Calculated properties

Formula & Space group & Case & Functional & Remark & Result \\
\hline
MoRb₄Se₄ & P-43m & - & PET-OMat-S (machine-learned potential) & - & E_form -0.8 eV/atom \\
(010) MoWTa surface & Amm2 & slab thickness = 4.5 Å & GGA-PBEsol & - & γ_surf 3.2 J/m^2 \\
(0001) Co₂Ru surface & P-3m1 & slab thickness = 18.7 Å & SevenNet-l3i5 (machine-learned potential) & - & γ_surf 3.8 J/m^2 \\
ordered W₀.₅Mo₀.₅Te₂ & Pmn2₁ & two-dimensional (2D) nanosheet, thickness of 3 layers & r²SCAN+SOC & - & WF 4.5 eV \\
Bi₃SbTe₆ & Pm & two-dimensional (2D) nanosheet, thickness of 2 layers & PBE+D3(BJ) & doubtful & ionisation energy 4.9 eV \\
ordered CdSe₀.₁S₀.₁Te₀.₈ & Pm & - & r²SCAN & - & S–neighbour distance averaged over the 4 closest atoms 2.643 Å; Se–neighbour distance averaged over the 4 closest atoms 2.735 Å \\
Sc₃Y₂N₅ & C2/m & Hf substituting for Sc (Hf_{Sc}) (site 1 of 2), 1-in-9 replacement & PET-MAD-S 1.6 (machine-learned potential) & - & substitutional energy -0.4 eV \\
(100) AlGa₂Sb₃ surface & Imm2 & slab thickness = 4.4 Å & CHGNet 0.3.0 (machine-learned potential) & - & γ_surf 0.3 J/m^2 \\